Computed values

According to DFT-PBE, the (0001) face of Pt<sub>2</sub>Si<sub>3</sub> (platinum silicide) (P6<sub>3</sub>/mmc) (12.0-Å-thick slab) (remark: doubtful: it includes the strain energy of another functional's geometry) has a surface energy of 1.1 J/m2. According to DFT-r2SCAN, the (11-20) face of SrCdSnH<sub>2</sub> (strontium cadmium tin hydride) (P3m1) (7.1-Å-thick slab) has a surface energy of 0.6 J/m2. At the PET-OMat-S (machine-learned potential) level, the (010) face of TiCoNi<sub>2</sub>Si<sub>2</sub> (titanium cobalt nickel silicide) (Pmc2<sub>1</sub>) (13.7-Å-thick slab) shows a surface energy of 2.1 J/m2. According to SevenNet-0 (machine-learned potential), the (111) face of intermetallic AuCd<sub>3</sub> (Pm-3m) (4.9-Å-thick slab) has a surface energy of 0.4 J/m2.